Calculated properties

Calculations on monoclinic AgInSn (Cm) with PET-OMat-S (machine-learned potential) yield a bulk modulus K of 47 GPa.
With GGA-PBEsol, we obtain for orthorhombic MgScInGa (Pmmm) a bulk modulus K of 69 GPa.
Calculations on hexagonal CrGe2 (P6_222) with GGA-PBEsol yield a bulk modulus K of 162 GPa.
With GGA-PBEsol, we obtain for LaCuAs (P63/mmc) a bulk modulus K of 97 GPa.
Calculations on YRu2Zn2C (P4/mmm) with GGA-PBEsol yield a bulk modulus K of 177 GPa.
With PET-MAD-S 1.6 (machine-learned potential), we obtain for Pb5HgTe6 (C2/m) a bulk modulus K of 38 GPa.
With PET-OMat-S (machine-learned potential), we obtain for PbGe4 (R3m) a bulk modulus K of 45 GPa.
Calculations on GaGe2Sb (I-42d) with GGA-PBEsol yield a bulk modulus K of 56 GPa.
With GGA-PBEsol, we obtain for orthorhombic MgScWO4 (Imma) a bulk modulus K of 187 GPa.
With GGA-PBEsol, we obtain for rhombohedral ordered InP0.2As0.8 (R3m) a bulk modulus K of 58 GPa.
Calculations on tetragonal HfInSe (P4/nmm) with GGA-PBEsol yield a bulk modulus K of 106 GPa.
Calculations on tetragonal MoAl2Cu (P4/mmm) with PET-OMat-S (machine-learned potential) yield a bulk modulus K of 139 GPa.